* amorphous Ge₃₅As₃₁Te₃₄ (at.%): r2SCAN+rVV10 (remark: a learned potential made the glass; this method failed its lab check; its conductivities tend to be low) Allen–Feldman thermal conductivity κAF at 300 K 0.166 W/(m·K), coefficient of thermal diffusivity at 300 K 0.120 mm²/s
* amorphous Ti53Ta36Al11 oxide: r2SCAN+rVV10 (remark: a learned potential made the glass; this method failed its lab check; its conductivities tend to be low) Allen–Feldman thermal conductivity κAF at 300 K 0.849 W/(m·K), coefficient of thermal diffusivity at 300 K 0.358 mm²/s